Simulation summary

Formula  Space group  Case  Method  Result
orthorhombic WMoC  Pmn21, orthorhombic  -  r²SCAN  elastic shear modulus 167 GPa; Young's modulus E 428 GPa
orthorhombic B3Se2S3I  Pnma, orthorhombic  no spin  r²SCAN+rVV10  average volume per atom 25.1 Å^3/atom
cubic Sc4Rh7Ge6  Im-3m, cubic  compare: mixture  PBEsol against the same mixture  ΔE vs. competing-phase mixture (PBEsol) -61 meV/atom
triclinic HfTaTeI7  P-1, triclinic  -  r²SCAN+D4  ρ 5.82 g/cm^3; energy relative to the most stable decomposition products 41 meV/atom
monoclinic Li2SnO3  C2/m, monoclinic  -  r²SCAN+U  E_form -2.13 eV/atom
orthorhombic KB2PH8  Imm2, orthorhombic  -  GGA-PBE  E_form -0.28 eV/atom
K2NiBr6  P63mc  -  r²SCAN+rVV10  average volume per atom 28.0 Å^3/atom
NbFe3Co4  Im-3m  -  GGA-PBE  ρ 8.41 g/cm^3; energy relative to the most stable decomposition products 133 meV/atom; crystal binding energy relative to isolated atoms 5.21 eV/atom; total DOS at the Fermi energy 1.00 per eV per atom